{"formula": "Y2FeGa6(111) surface", "sg": "No. 225", "case": "4.9 Å thick layer", "xc": "PBEsol", "magnetization M [μB per atom]": 0.22}
{"formula": "NiCu3Al6(11-20) surface", "sg": "No. 156", "case": "4.1 Å thick layer", "xc": "r²SCAN", "mean nearest-neighbour distance [angstrom]": 2.441, "extent of the slab's atomic coordinates along the surface normal [angstrom]": 2.207, "shortest interatomic distance [angstrom]": 2.399}
{"formula": "RuCuZn2", "case": "(110) film, about 8 Å thick, with Ag for the outermost Cu", "xc": "PBEsol", "mean nearest-neighbour distance [angstrom]": 2.526, "thickness t measured between outermost atomic centres [angstrom]": 6.685, "nearest-neighbour distance from a substitution site to the rest of the slab [angstrom]": 2.624}
{"formula": "Zr4N3", "sg": "P-1", "xc": "r²SCAN", "D(E) averaged from about 0.4 eV below to about 0.4 eV above E_F [states/eV per atom]": 0.366}
{"formula": "ZrNi2Sn", "sg": "P63/mmc", "experimental value": "ZrNi2Sn (Heusler, Fm-3m): band gap 0 eV (a metal, no gap)", "xc": "r²SCAN", "computed energy band gap [eV]": 0.00}
{"formula": "RbSnBi", "sg": "No. 186", "case": "Ba-on-Rb substitution (Ba_{Rb}), sublattice concentration 1/8", "xc": "HSE06", "computed largest spacing between adjacent energy levels near the Fermi level [eV]": 0.200, "computed occupied-unoccupied gap [eV]": 0.000}
{"formula": "Nb3WSe8", "case": "neutral W-on-Nb antisite (site 3 of 3) in a sheet, 36-atom cell", "xc": "TM", "work function [eV]": 5.51}
{"formula": "Nb2Cu", "sg": "I4/mcm", "case": "(101) surface, 7.6 Å film", "xc": "HSE06", "remark": "doubtful: it includes the strain energy of another functional's geometry", "E_surf [J m-2]": 2.33}
{"formula": "VPt3S8", "sg": "P-3m1", "xc": "PBEsol+DMFT", "highest long-lived on-site d-electron moment in the paramagnetic (PM) phase [μB]": 1.075, "max. d-shell μ_inst [μB]": 1.986}
{"formula": "WAl12", "sg": "Im-3", "case": "Pb substituting for Al, 1 in 24", "xc": "r²SCAN+SOC", "remark": "doubtful", "ΔE_sub [eV]": 1.35}
{"formula": "Zr4TiIn3(100) surface", "sg": "No. 139", "case": "4.3 Å thick layer", "xc": "PBEsol", "D(E) averaged from about 0.2 eV below to about 0.2 eV above E_F [states/eV per atom]": 1.312}
{"formula": "Li2ZnGeO4", "sg": "Pmn21", "xc": "HISS", "computed minimum direct band gap [eV]": 6.016, "directionally averaged hole effective mass (harmonic mean) [m_e]": 1.307}
{"formula": "Cs3Rb2AuSb2", "sg": "R-3m", "xc": "r²SCAN", "elastic tensor component C33 [GPa]": 38.79, "elastic tensor component C44 [GPa]": 4.08, "isotropic Poisson ratio (VRH)": 0.303, "polycrystalline longitudinal sound velocity [km/s]": 2.280, "speed of sound (shear waves, polycrystal) [km/s]": 1.212, "elastic Debye temperature θ_D [K]": 114.7}
{"formula": "Ag4AlInGa2S8", "sg": "C2/m", "xc": "SG4", "CBM effective mass [m_e]": 0.19}
{"formula": "MgLaPdSi2", "sg": "I-4m2", "case": "neutral H interstitial, 25-atom cell, from the pure elements", "xc": "BEEF-vdW", "remark": "doubtful: it includes the strain energy of another functional's geometry", "formation energy [eV]": 0.52}
{"formula": "HfTiInN", "sg": "No. 164", "case": "Zr-on-Ti substitution (Zr_{Ti}), sublattice concentration 1/8", "xc": "PBEsol", "D(E) averaged from about 0.4 eV below to about 0.4 eV above E_F [states/eV per atom]": 0.429}